RPBE//rev-vdW-DF2 predicts that cyclic CH2CH2CH2CH2CH2 adsorbed on the Si-terminated (10-11) surface of hexagonal MoSi2 (remark: the same calculation in rev-vdW-DF2 missed its lab check) has an adsorption energy (negative if bound) of 0.21 eV and a formation energy (against CH4(g) and H2(g)) of 4.32 eV. HSE06-D3(BJ)//r2SCAN+rVV10 gives the reaction HexSH → C6H13S* + H* (by S-H scission; HexSH = hexanethiol) on amorphous HfO2 with 6.7 OH per nm² (1.19 nm² cell) (remark: r2SCAN+rVV10 missed its lab check on barriers; one patch of a glass that a learned potential made; other bonds change too) an activation barrier (from the adsorbed state) of 0.41 eV and a transition-state energy (relative to the separated reactants) of -1.04 eV. DFT (r2SCAN) gives MgO (magnesium oxide) in Fm-3m (sheared along [001] on (110), cell otherwise free to relax) (remark: past the first instability in r2SCAN) a strain normal to the plane (at 31.5% shear strain) of -3.2 %, a strain normal to the plane (at 33.8% shear strain) of -4.0 %, a strain normal to the plane (at 35% shear strain) of -4.5 %, a strain normal to the plane (at 36.8% shear strain) of -5.4 % and a strain normal to the plane (at 38.5% shear strain) of -7.0 %. DFT (r2SCAN) predicts that Ru (ruthenium) in Fm-3m (tensile loading in the [100] direction, uniaxial stress state) has a volume change (at 1% tensile strain) of 0.3 %, a volume change (at 2.5% tensile strain) of 0.9 % and a volume change (at 5% tensile strain) of 1.9 %. transition-state theory on optB88-vdW//r2SCAN+rVV10 (no better than guessing on published processes) predicts that the initial uptake of (2,4-dimethylpentadienyl)(ethylcyclopentadienyl)ruthenium after the inhibitor butanethiol (100 Pa; a full layer wherever it stays) on clean TiN(100) vs. amorphous Si3N4 (4.3 NH2/nm², 4.3 NH/nm²) (precursor pressure of 10 Pa) (remark: r2SCAN+rVV10 missed its lab check on sticking probabilities; first steps on ideal surfaces, not a film's selectivity; one patch of a glass that a learned potential made; the slab has a lower form; this approach missed its lab check on selectivity; uptake on Si3N4 may be too low; uptake on TiN(100) is rough) has a log10 of the uptake rate on TiN(100) over that on Si3N4 (250 °C) of -62.1 and a log10 of the uptake rate on TiN(100) over that on Si3N4 (350 °C) of -53.1. transition-state theory on HSE06-D3(BJ)//r2SCAN+rVV10 with a ωB97M-V cluster correction predicts that the etch step (*O)3SiF + FNO(g) → (*O)2SiF2 + *ONO (FNO breaking the Si-O back bond) on F-terminated α-cristobalite SiO2(101) (4.9 F nm⁻²) (1.63 nm² surface cell) (remark: r2SCAN+rVV10 missed its lab check on barriers; a lower path may exist) has a log10 of the rate of crossing the barrier in s⁻¹ (from the gas at 1 Torr, per free site, 25 °C) of -8.0, a log10 of the rate of crossing the barrier in s⁻¹ (from the gas at 1 Torr, per free site, 250 °C) of -4.0, a log10 of the rate of crossing the barrier in s⁻¹ (from the gas at 1 Torr, per free site, 600 °C) of -1.7, a log10 of the rate constant of crossing the barrier in s⁻¹ (from the adsorbed state, 25 °C) of -0.4 and a log10 of the rate constant of crossing the barrier in s⁻¹ (from the adsorbed state, 250 °C) of 4.5. PBE0-D3(BJ)//ωB97X-D3(BJ) gives gaseous Ru(acac)⁺ (triplet, cation of: (acetylacetonato)ruthenium) (remark: the singlet is spin-contaminated, so the true gap is probably about twice this) an electronic energy of the singlet relative to the triplet of 0.38 eV. PBEsol on HSE06 geometries predicts that an indium–oxygen divacancy (v_In–v_O) in InGaZnO4 (IGZO) in P2/m (Ga and Zn ordered in rows, charge 0, spin 1/2, on the In site with 6 O at a mean 2.19 Å and the O site with 3 In and 1 Zn at a mean 2.12 Å, about Cs symmetry, nucleus: Zn with 5 O at 1.97 to 2.20 Å, 2.02 Å from the atom with the most spin) has a quadrupole coupling eQVzz/h of ⁶⁷Zn of -13.1 MHz and a net spin on the atom (in its Voronoi cell) of 0.048 electrons.